compound & symmetry & case & functional & remark & result \\
\hline
SrCa3O4 & No. 139 & - & r2SCAN meta-GGA & - & depth of the in-gap state of the self-trapped hole 1.18 eV \\
LaAu2 & No. 74 & (121) slab & r²SCAN+rVV10 & - & γ_surf 1.05 J/m2 \\
Ti3SnH & No. 221 & - & r²SCAN+rVV10 & - & volume 14.3 A^3/atom \\
half-Heusler VRuSb & No. 216 & - & r²SCAN+rVV10 & - & volume 17.9 A^3/atom \\
1T-Nb2CS2 & - & - & r²SCAN+D4 & - & sliding energy barrier 1.28 meV/Å² \\
WSeBr & No. 216 & - & HSE06+D3 & - & formation enthalpy -0.47 eV per atom \\
KLuCdTe3 & Cmcm & - & r²SCAN+rVV10 & - & volume 33.0 A^3/atom \\
Tl2SrXeS2 & R-3m & (0001) surface & r²SCAN+rVV10 & - & ionisation energy I at the semilocal level 4.63 eV; depth of the conduction band minimum below the vacuum level in semilocal DFT 2.25 eV \\
CuZrTe2 & No. 156 & (0001) slab, another termination & r²SCAN+rVV10 & perhaps lowered by a distortion & γ_surf 0.22 J/m2 \\
Si: silicon with 2 Si added, structure cc2578 & - & - & PBEsol & - & relative energy (starting structure = 0) 0.76 eV \\
CHA-framework SiO₂ (1 Ge, Cu sited at Ga) & - & - & PBE-D4 & - & E_bind(CO) 151 kJ mol⁻¹; E_bind(N2) 72.3 kJ mol⁻¹; E_bind(CO2) 41.3 kJ mol⁻¹; D_f 3.1 Å \\
KVO3·H2O & No. 4 & - & r2SCAN meta-GGA & - & magnetization M 0.00 μB per atom \\